Crystal, Symmetry, Theory, Modulus of rigidity [GPa], Tensile modulus [GPa]
Ho2ScHfRe6Os2, P3m1, DFT (PBEsol), 71, 193
trigonal Ba2C12CsLaPt2Zn2, P-3m1, r2SCAN+rVV10, 44, 116
monoclinic GeMgNa2O4, Pc, r2SCAN meta-GGA, 33, 86
tetragonal AgNiO4V, P4122, r2SCAN+rVV10, 47, 128
cubic LiNi3O4, Pm-3m, r2SCAN meta-GGA, 107, 274
rhombohedral O6TeTl2Zr, R3, r2SCAN meta-GGA, 18, 45
triclinic AlO8Ti3, P-1, r2SCAN+U, 59, 160
cubic IrRu3, Pm-3m, r2SCAN meta-GGA, 231, 567
triclinic Mg11Mo12O48, P-1, r2SCAN+U, 36, 88
Tl2YSb4O12Cl, R-3, r2SCAN+rVV10, 30, 74
cubic O7TiV2, Pa-3, r2SCAN+U, 38, 96
monoclinic Ir23La6Nd4, C2/m, r2SCAN meta-GGA, 65, 176
MgBeSe2, I-42d, r2SCAN+rVV10, 30, 77
orthorhombic Ge2Hf2IrSc, Cmcm, r2SCAN meta-GGA, 58, 152
K3CaY3Sc6Ni6Bi8Se3, P3m1, r2SCAN+rVV10, 28, 71
tetragonal Al2As4In3LiTe2, P-4m2, r2SCAN+rVV10, 23, 60
monoclinic OSiTe, P21/c, r2SCAN+rVV10, 12, 29
monoclinic FeMn2N3, C2/c, r2SCAN meta-GGA, 75, 197
orthorhombic NiO24Ti11, C222, r2SCAN+U, 66, 177
Al4SiS8, F-43m, r2SCAN+rVV10, 38.4, 98
tetragonal Ca3O12SiTa2Zn2, I41/acd, r2SCAN meta-GGA, 72, 182
orthorhombic CdNiSn2Yb2, Pmc21, r2SCAN meta-GGA, 37, 93
monoclinic BiKLaO6Sc, Pc, r2SCAN meta-GGA, 70, 180
tetragonal ordered Ca2Ge0.5Si0.5, P4/mmm, r2SCAN meta-GGA, 27, 66
monoclinic CsO16Sc3Ta2W2, P2/c, r2SCAN meta-GGA, 48, 127
cubic Mg3Ni2Ti, Fd-3m, r2SCAN meta-GGA, 53, 132
triclinic AsBC39Si39, P1, r2SCAN meta-GGA, 200, 462
trigonal PZn2, P-3m1, r2SCAN meta-GGA, 29, 76
tetragonal Ge2O7Y2, -, r2SCAN meta-GGA, 61, 161
NaTa4Bi, P4/nmm, r2SCAN meta-GGA, 28, 72
Hf5Hg3N3, P63mc, r2SCAN meta-GGA, 69, 180
AuCu3-type LuPt3, -, r2SCAN meta-GGA, 87, 227